Simulation summary

## reaction Hf(HN(CH3)2)(N(CH3)2)2Cp(NH)* → Hf(N(CH3)2)2Cp(NH)* + HN(CH3)2* on Hf/N-terminated HfN(100)
rev-vdW-DF2 results
remark: this method puts whole depositions too far uphill
reaction energy E_rxn, non-interacting separate adsorbates: -0.72 eV

## amorphous SiO2 surface with 4.1 OH nm⁻², etch step (*O)2SiF2 + HF(g) + NH3(g) → (*O)SiF3 + *OH + NH3(g) (HF breaking the Si-O back bond, with NH3 as the proton's relay), initial first coordination shell of one Si: F at 1.58, 1.58 Å and O at 1.59, 1.61 Å, in-plane cell area 1.45 nm²
rev-vdW-DF2//r2SCAN+rVV10 results
remark: not checked against measurements; one patch of a glass that a learned potential made; one site of one small amorphous model; the reference surface relaxed to a lower form; the surface is metastable, as it has a lower form
energy change of reaction, separated reactants to products after desorption: -0.27 eV
lowest reaction energy found among the sites, separated reactants to separated products: -0.53 eV

## decomposition CH3OH* → CH3* + OH* on Si/Ti-terminated C54-structured TiSi2(131) (axes a < b < c)
r2SCAN+rVV10//rev-vdW-DF2 results
remark: not checked against measurements
reaction energy E_rxn, non-interacting separate adsorbates: -1.30 eV

## Ge(100)-(2×1):Br with one Br per dimer atom, etch step (*Ge)2GeBr2 + H2O(g) → (*Ge)GeBr2(OH) + *GeH (H2O breaking the Ge-Ge back bond; once the site has reacted with 1 Br2), simulation box with 1.28 nm² in-plane area
r2SCAN+rVV10 results
remark: not checked against measurements; includes the strain of a crowded layer; one ligand starts as a bridge to another atom; other bonds change too
E(product) − E(separated reactants): -0.50 eV

## AlH2(CH3O)(ads) → AlH2(ads) + CH3O(ads) on Al-terminated ZrAl3-type ZrAl3(110)
r2SCAN+rVV10//rev-vdW-DF2 results
remark: this method puts whole depositions too far uphill
reaction energy E_rxn, non-interacting separate adsorbates: 0.26 eV

## Al(N(CH3)2)* decomposition to Al* and N(CH3)2* on aluminum-terminated Ni2Al3(10-11)
r2SCAN+rVV10//rev-vdW-DF2 results
remark: this method puts whole depositions too far uphill
reaction energy E_rxn, non-interacting separate adsorbates: -0.48 eV

## reaction SiCl* → Cl* + Si* on Si-terminated NiSi2(111) precovered with 15.6 Si per nm², slab area 1.15 × 10⁻¹⁴ cm² per cell
RPBE//rev-vdW-DF2 results
remark: not checked against measurements; the surface itself rearranges
reaction energy E_rxn, non-interacting separate adsorbates: 0.23 eV

## the reaction Al(CH3CH(CH2)CH3)3Cl* + Ni(tmeda)Cl* → Ni(CH3CH(CH2)CH3)(tmeda)Cl* + Al(CH3CH(CH2)CH3)2Cl* on Al-terminated NiAl(100), tmeda: tetramethylethylenediamine
RPBE//rev-vdW-DF2 results
remark: this method puts whole depositions too far uphill
reaction energy E_rxn, non-interacting separate adsorbates: 2.20 eV

## cyclo[CH2CH2CH2CH2CH2CH2CH2CH2]* → cyclo[CH2CH2CH2CH2CH2CH2CH2CH]* + H* on Pt(111)
RPBE//rev-vdW-DF2 results
remark: not checked against measurements
reaction energy E_rxn, non-interacting separate adsorbates: 0.10 eV

## splitting of surface-bound SiF4 into adsorbed SiF3 and one fluorine adatom on the silicon-terminated (10-12) face of NbSi2 precovered with 5.2 chlorine atoms per square nanometer, slab area 1.53 × 10⁻¹⁴ cm² per cell
rev-vdW-DF2 results
remark: not checked against measurements
reaction energy E_rxn, non-interacting separate adsorbates: -0.26 eV

## reaction of adsorbed Al(CH3CH(CH2)CH3)2 with adsorbed CuI to Al(CH3CH(CH2)CH3)2I* + Cu* on η2 phase CuAl(001), Al/Cu-terminated, axes b < c < a
rev-vdW-DF2 results
remark: this method puts whole depositions too far uphill
reaction energy E_rxn, non-interacting separate adsorbates: 0.31 eV

## hydrogenated amorphous SiC with 42 atomic percent hydrogen (simulated as Si40C44H60), reaction Si-C + HBr → Si-Br + H-C of one molecule with one Si-C bond, lowest located in a site search for this bond type
rev-vdW-DF2 on r2SCAN+rVV10 geometries results
remark: the same calculation in r2SCAN+rVV10 missed its lab check on reaction energies; the glass is a bond-switching model
net reaction energy E_rxn (reference: molecule in vacuum and empty glass matrix, negative values favorable): -1.42 eV